BN (F-43m), Be on B's site next to Be on B's site, charge -1, spin 1/2, about C2v symmetry, nucleus: N with 4 B at 1.56 to 1.58 Å, 5.11 Å from the atom with the most spin, mean of 2 alike / r²SCAN on HSE06 geometries (remark: in a test radical the isotropic part was over 25% off the all-electron value) / isotropic part of the nitrogen-14 hyperfine tensor: 2.29 MHz / nitrogen-14 anisotropic hyperfine parameter (A∥ − a)/2: 1.34 MHz
HfO2 (Pca21), N on O's site next to N on O's site, charge +3, spin 1/2, on the O site with 3 Hf at a mean 2.10 Å and the O site with 4 Hf at a mean 2.18 Å, about C1 symmetry, nucleus: N with 1 N at 1.17 Å and 2 Hf at 2.21 to 2.24 Å, part of the defect, 1.17 Å from the atom with the most spin / DD-PBE0 on HSE06 geometries (remark: the electron may be partly the host's own) / isotropic part of the nitrogen-14 hyperfine tensor: -0.53 MHz / nitrogen-14 anisotropic hyperfine parameter (A∥ − a)/2: 18.8 MHz / quadrupolar coupling constant CQ for nitrogen-14: 4.61 MHz / Voronoi spin population of the atom: 0.314 electrons
wurtzite aluminium nitride, calcium-vacancy pair (CaAl–VN), charge -1, spin 1/2, about C1 symmetry, nucleus: N with 4 Al at 1.86 to 1.91 Å, 4.91 Å from the atom with the most spin / r²SCAN on HSE06 geometries (remark: in a test radical the isotropic part was over 25% off the all-electron value) / isotropic part of the nitrogen-14 hyperfine tensor: 24.9 MHz / nitrogen-14 anisotropic hyperfine parameter (A∥ − a)/2: 2.40 MHz
bixbyite indium sesquioxide (Ia-3), gallium-nitrogen pair (GaIn–NO), charge +2, spin 1/2, on the In site with 6 O at a mean 2.19 Å, about C1 symmetry, nucleus: N with 1 O at 1.36 Å, 1 Ga at 1.92 Å and 1 In at 2.54 Å, part of the defect and with the most spin / PBEsol on HSE06 geometries / isotropic part of the nitrogen-14 hyperfine tensor: 19.9 MHz / nitrogen-14 anisotropic hyperfine parameter (A∥ − a)/2: 31.5 MHz / quadrupolar coupling constant CQ for nitrogen-14: -4.47 MHz / Voronoi spin population of the atom: 0.642 electrons
beta-trisilicon tetranitride (P63/m), iridium in an interstitial position (Ir(i)), charge +2, spin 1/2, about Ci symmetry, nucleus: N with 3 Si at 1.78 to 1.80 Å and 1 Ir at 2.26 Å, 2.26 Å from the atom with the most spin, mean of 2 alike / HSE06 / isotropic part of the nitrogen-14 hyperfine tensor: 1.72 MHz / nitrogen-14 anisotropic hyperfine parameter (A∥ − a)/2: 0.32 MHz / quadrupolar coupling constant CQ for nitrogen-14: 0.81 MHz / EFG asymmetry (Vxx − Vyy)/Vzz: 0.79 / Voronoi spin population of the atom: 0.001 electrons
wurtzite gallium(III) nitride (P63mc), iron-phosphorus pair (FeGa–PN), charge -1, spin 2, about Cs symmetry, nucleus: N with 4 Ga at 1.95 to 1.98 Å, 2.79 Å from the atom with the most spin / r²SCAN on HSE06 geometries (remark: in a test radical the isotropic part was over 25% off the all-electron value) / isotropic part of the nitrogen-14 hyperfine tensor: 4.32 MHz / nitrogen-14 anisotropic hyperfine parameter (A∥ − a)/2: 0.41 MHz
alpha-Al2O3 (R-3c), N on O's site next to Zr on Al's site, charge +1, spin 1/2, about C1 symmetry, nucleus: N with 3 Al at 1.91 to 2.05 Å and 1 Zr at 2.18 Å, part of the defect and with the most spin / HSE06 / isotropic part of the nitrogen-14 hyperfine tensor: 21.9 MHz / nitrogen-14 anisotropic hyperfine parameter (A∥ − a)/2: 37.9 MHz / quadrupolar coupling constant CQ for nitrogen-14: 5.97 MHz / EFG asymmetry (Vxx − Vyy)/Vzz: 0.11 / Voronoi spin population of the atom: 0.818 electrons / l = 0 projected spin population in the atom's PAW sphere: 0.018 electrons
cubic Y2O3 (Ia-3), Ca on Y's site next to N on O's site, charge +2, spin 1, on the Y site with 6 O at a mean 2.28 Å, about C1 symmetry, nucleus: N with 1 O at 1.26 Å, 1 Ca at 2.45 Å and 2 Y at 2.67 to 2.70 Å, part of the defect and with the most spin / HSE06 / isotropic part of the nitrogen-14 hyperfine tensor: 19.6 MHz / nitrogen-14 anisotropic hyperfine parameter (A∥ − a)/2: -18.4 MHz / quadrupolar coupling constant CQ for nitrogen-14: 2.00 MHz / EFG asymmetry (Vxx − Vyy)/Vzz: 0.12 / Voronoi spin population of the atom: 1.318 electrons / l = 0 projected spin population in the atom's PAW sphere: 0.030 electrons
MgO (Fm-3m), Li on Mg's site next to N on O's site, charge +3, spin 1/2, about Cs symmetry, nucleus: N with 2 O at 1.36 Å, 1 Li at 1.86 Å and 3 Mg at 2.34 to 2.46 Å, part of the defect and with the most spin / PBEsol on HSE06 geometries / isotropic part of the nitrogen-14 hyperfine tensor: 21.4 MHz / nitrogen-14 anisotropic hyperfine parameter (A∥ − a)/2: 33.4 MHz / quadrupolar coupling constant CQ for nitrogen-14: 4.91 MHz / Voronoi spin population of the atom: 0.524 electrons
Si2N2O (Cmc21), B on Si's site next to O on N's site, charge +1, spin 1/2, about C1 symmetry, nucleus: N with 1 B at 1.55 Å and 2 Si at 1.82 to 1.84 Å, with the most spin / HSE06 / isotropic part of the nitrogen-14 hyperfine tensor: 31.7 MHz / nitrogen-14 anisotropic hyperfine parameter (A∥ − a)/2: 38.7 MHz / quadrupolar coupling constant CQ for nitrogen-14: 3.72 MHz / EFG asymmetry (Vxx − Vyy)/Vzz: 0.30 / Voronoi spin population of the atom: 0.796 electrons / l = 0 projected spin population in the atom's PAW sphere: 0.021 electrons